Formula  Space group  System  Theory  Remark  Result
low quartz (SiO2)  -  H in an interstitial position neighboring an O-site vacancy, charge 0, spin 1/2, about C1 symmetry, nucleus: O with 2 Si at 1.61 Å, 3.85 Å from the atom with the most spin  HSE06 hybrid DFT  this charge is never the stable one  isotropic hyperfine parameter a for ¹⁷O -2.07 MHz; oxygen-17 anisotropic hyperfine constant b, defined by A∥ = a + 2b -0.77 MHz; ¹⁷O CQ -5.33 MHz; asymmetry parameter η 0.24; spin density integrated over the atom's Voronoi cell 0.007 electrons; site-projected net spin of p character (PAW sphere) 0.002 electrons
HfO2  Pca21  vacancy of Hf next to a vacancy of O, charge -3, spin 1/2, on the O site with 3 Hf at a mean 2.10 Å, about C1 symmetry, nucleus: O with 4 Hf at 2.11 to 2.30 Å, 2.22 Å from the atom with the most spin  HSE06 hybrid DFT  the electron may be partly the host's own  isotropic hyperfine parameter a for ¹⁷O -22.1 MHz; oxygen-17 anisotropic hyperfine constant b, defined by A∥ = a + 2b -5.46 MHz; ¹⁷O CQ -1.18 MHz; asymmetry parameter η 0.84; spin density integrated over the atom's Voronoi cell 0.086 electrons; s-orbital spin population in the atom's PAW sphere 0.002 electrons